1. Pt4Se6TeS (Cm): r2SCAN+D3(BJ) density of states within about 0.4 eV of the Fermi energy 0.238 states/eV per atom, ΔE_mix vs. C2/m Pt2Se3Te and C2/m Pt2Se3S 3.217 meV atom⁻¹
2. Th2PAsO (P2/m): PBEsol mean P–neighbor distance (4 nearest neighbors) 2.731 Å
3. rocksalt InAs, S_As center, 1-in-16 replacement: HSE06 (remark: doubtful) density of states within about 0.4 eV of the Fermi energy 0.436 states/eV per atom
4. AlZn5Ag4 (110) (P4/mmm), slab thickness = 3.9 Å: HSE06 electron work function 4.27 eV